* tetragonal LaCoBN (space group #129), (100) surface, 9.2 Å slab: HSE06 density of states within about 0.2 eV of the Fermi energy 0.217 states/eV per atom
* cubic VRuIrGa (space group #216): MACE-MPA-0 (machine-learned potential) Hill shear modulus 78.39 GPa, isotropic Young's modulus in the Voigt–Reuss–Hill (VRH) scheme 212.3 GPa, C11 287.1 GPa, C12 220.8 GPa, C44 137.8 GPa, Poisson's ratio (Hill) 0.354
* In8P6AsSb (space group Amm2), neutral Sb-on-In antisite (next to 1 As, 2 P and 1 Sb), 32-atom cell: r2SCAN average displacement of first-nearest-neighbor atoms away from the defect site 0.084 angstrom, maximum change in position of a host atom 0.275 angstrom
* tetragonal MoSn$_{5}$ (space group #140): r2SCAN density of states within about 0.4 eV of the Fermi energy 0.234 states/eV per atom
* La6AgIn5, (010) film, about 8 Å thick ({110} on the underlying cubic axes), with Ga for the outermost In: r2SCAN electron work function 3.29 eV
* monoclinic Fe$_{5}$Co$_{3}$B$_{4}$ (space group #8): PBEsol density of states within about 0.4 eV of the Fermi energy 0.838 states/eV per atom, spin polarization ratio near the Fermi energy -22.22 %, maximum local spin moment 1.986 μ_B
* rhombohedral Cs$_{4}$SSe (space group #166), nitrogen replacing sulfur ($\mathrm{N_{S}}$), 1 out of 4: PBEsol substitutional energy 5.42 eV
* monoclinic Hg$_{4}$Zn$_{2}$Se$_{3}$Te$_{3}$ (space group #6): r2SCAN0 calculated widest band gap in the vicinity of the Fermi level 0.903 eV, calculated E$_{gap}$ (HOMO-LUMO) 0.903 eV
* In2Se (space group P63/mmc), (0001) surface, 16.9 Å film: PBEsol surface energy per unit area 0.29 J m-2
* ZrIrCuAl (space group F-43m), (110) surface, 6.6 Å film: LDA density of states within about 0.2 eV of the Fermi energy 0.625 states/eV per atom
* L21 UNi$_{2}$In, (110) surface, 4.5 Å slab: r2SCAN density of states within about 0.2 eV of the Fermi energy 1.037 states/eV per atom, spin polarization ratio near the Fermi energy 72.89 %, maximum local spin moment 2.409 μ_B
* Ti$_{2}$InN MAX phase, antimony replacing titanium ($\mathrm{Sb_{Ti}}$), 1 out of 16: TM density of states within about 0.4 eV of the Fermi energy 0.549 states/eV per atom
* tetragonal GeS$_{2}$ (space group #137), manganese replacing germanium ($\mathrm{Mn_{Ge}}$), 1 out of 8: optB88-vdW+SOC calculated E$_{gap}$ (HOMO-LUMO) 0.000 eV
* HfTaNi6 (space group P-6m2), neutral Ni vacancy (site 1 of 2), 24-atom cell: PBEsol density of states within about 0.4 eV of the Fermi energy 0.473 states/eV per atom
* YB6 (space group Pm-3m), Sb substituting for Y, 1 in 8: PBEsol density of states within about 0.4 eV of the Fermi energy 0.192 states/eV per atom
* monoclinic Ti$_{3}$VGe$_{4}$Si$_{4}$ (space group #5): r2SCAN unit-cell parameter a 4.853 angstrom, b 8.364 angstrom, c-axis length 8.582 angstrom
* Co4Ni3 (space group P63/m), (0001) surface, 9.9 Å film: PBEsol density of states within about 0.2 eV of the Fermi energy 1.132 states/eV per atom, maximum local spin moment 1.795 μ_B
* Hf5RuZn4 (space group P4/mmm): r2SCAN+rVV10 formation energy from the elements -0.36 eV atom⁻¹
* Rb2PdI6 (space group Fm-3m), (111) surface, 12.8 Å film: r2SCAN electron affinity (EA) 5.40 eV
* cubic Ta$_{3}$Pt (space group #223): PBEsol density of states within about 0.4 eV of the Fermi energy 0.996 states/eV per atom
* tetragonal CsLiMnTe$_{2}$ (space group #119), gallium replacing manganese ($\mathrm{Ga_{Mn}}$), 1 out of 5: MS0 (remark: not the ground state) M$_{tot}$ per cell 19 μ_B, maximum local spin moment 4.384 μ_B
* hexagonal Sc$_{6}$PtTe$_{2}$ (space group #189), (10$\bar{1}$0) surface, 20.1 Å slab: r2SCAN electron work function 3.34 eV
* B2 CoAl, arsenic replacing cobalt ($\mathrm{As_{Co}}$), 1 out of 16: r2SCAN unit-cell parameter a 2.846 angstrom, avg. dopant–NN distance (8 neighbors) 2.559 angstrom, relative change in mean atomic volume 2.666 %
* 2H-YCuO$_{2}$ (space group #194), bromine replacing oxygen ($\mathrm{Br_{O}}$), 1 out of 16: vdW-DF2 M$_{tot}$ per cell 1.003 μ_B, maximum local spin moment 0.156 μ_B